First-principles data

| Formula | Case | Method | Remark | Thermochemical threshold energy at 0 K [eV] |
|---|---|---|---|---|
| the gas-phase dissociative ionization e⁻ + IrCp(vtms)(CO) → Ir(vtms)(CO) + Cp⁺ + 2 e⁻ | vtms: vinyltrimethylsilane | r2SCAN-D4//ωB97X-D3(BJ) | not checked against measurements | 12.12 |
| the gas-phase ion-pair formation e⁻ + CrO2(NMe2)2 → CrO2(NMe2)⁻ + NMe2⁺ (rearranged) + e⁻ | - | PBE0-D3(BJ)//ωB97X-D3(BJ) | not checked against measurements; the double hybrid and the other functionals disagree | 6.11 |
| the gas-phase dissociative electron attachment e⁻ + ScH(iPr)2 → Sc(iPr)2⁻ (rearranged) + H | - | PBE0-D3(BJ)//ωB97X-D3(BJ) | not checked against measurements | 2.52 |
| electron-induced gas-phase heterolytic cleavage of TeCl(NiPr$_{2}$) to TeCl⁻ and NiPr$_{2}$⁺ with rearrangement of the cation | - | r2SCAN-D4//ωB97X-D3(BJ) | not checked against measurements | 4.31 |